Simulation summary

Ga3AlP4 (space group No. 215), titanium dopant on an aluminum site, an ordered alloy, with the pure elements as reservoirs by HSE06 (remark: a hybrid suits this metal reservoir poorly; not checked against measurements) -> formation energy ΔE_f with the Fermi level at the center of the bandgap 0.74 eV, most stable charge state with the Fermi level at midgap 0.00 e, ΔE_f(q = +1) with the Fermi energy at the VBM 0.03 eV, ΔE_f(q = 0) with the Fermi energy at the VBM 0.74 eV, ΔE_f(q = -1) with the Fermi energy at the VBM 2.40 eV
amorphous oxide with a metal composition of In:Ga:Zn = 2:3:1, O atom (of a hydroxyl; neighbours Ga at 1.93 Å (which has 4 O), Ga at 2.17 Å (5 O); H at 0.971 Å; 0.97 Å from the defect) at interstitial H (charge +1; as a hydroxyl; nearest metals Ga at 2.4 Å, Ga at 2.7 Å, Ga at 2.7 Å, Ga at 3.4 Å and In at 3.5 Å), 1 eV broadening, energy scale calibrated to ZnO's measured peak by r²SCAN with half a core hole (remark: not checked against measurements; a learned potential made the glass) -> O K-edge XANES peak height (absolute cross section, peak 1 of 3) 1.69 Mb, absolute height of the 2nd of 3 peaks in the oxygen K-edge absorption spectrum 1.32 Mb, photoabsorption cross-section σ at the 3rd of 3 O K-edge peaks 0.46 Mb
α-cristobalite SiO2(101) with 4.9 single silanols per nm², reaction B-O-H* + ZrCl4 → B-O-ZrCl3* + HCl (next cycle's ligand exchange; following O-H* + BCl3 → O-BCl2* + HCl and then O-BCl2* + H2O → O-BCl(OH)* + HCl and then O-BCl(OH)* + H2O → O-B(OH)2* + HCl; the grafted B is bonded to one O of the surface), 1.63 nm² cell by r²SCAN+rVV10 -> new Zr-O bond length in the product 1.95 Å
gaseous Fe(C4H6)(CO)2, name: (butadiene)dicarbonyliron by binary-encounter-Bethe (BEB) theory on G0W0 levels//ωB97X-D3(BJ) (remark: not checked against measurements; a ground state's spin is unsure) -> total electron ionization (EI) cross-section maximum 20.7 Å², E(σ_max) for electron-impact ionization 85 eV
ScF3(100) at its fivefold site, ligand transfer F* + TiCl4 → Cl* + TiFCl3, which hands Cl to a top Sc atom (originally bonded to 5 F), 1.62 nm² cell by transition-state theory on rev-vdW-DF2//r²SCAN+rVV10 (remark: r2SCAN+rVV10 missed its lab check on barriers; a higher saddle may lie on the way; a lower path may exist; the products lie above the transition state) -> log10 of the rate constant (s⁻¹) from the adsorbed state at 150 °C 5.9, log10 of the rate constant (s⁻¹) from the adsorbed state at 250 °C 7.4, log10 of the rate constant (s⁻¹) from the adsorbed state at 350 °C 8.3
atomic H adsorbed on Rh(111) precovered with 2.5 (MeCp) per nm², 1.57 nm² cell by RPBE//rev-vdW-DF2 (remark: the same calculation in rev-vdW-DF2 missed its lab check on clean surfaces) -> E_form (ref. H2(g)) -0.24 eV
reaction NbCp2* + H* → Nb(Cp)* + CpH* on Si-terminated NbSi2(10-12) by harmonic transition-state theory on RPBE//rev-vdW-DF2 (remark: a lower path, on which other bonds change too, may exist; the barrier may be far too high, as the path may not begin at the reactant's lowest pose; the path's real top is probably higher; only an estimate, as no saddle converged) -> log10 of the site-normalized backward rate constant in s⁻¹ at unit coverages, 300 °C -8.8
reaction CuH* + H* → Cu* + H2* on Al/Cu-terminated θ-CuAl2(101) by rev-vdW-DF2 (remark: this method missed its lab check; the saddle is only one stage's, and another may be higher; DFT didn't follow the whole path) -> ΔE‡ from the separately adsorbed reactants 1.02 eV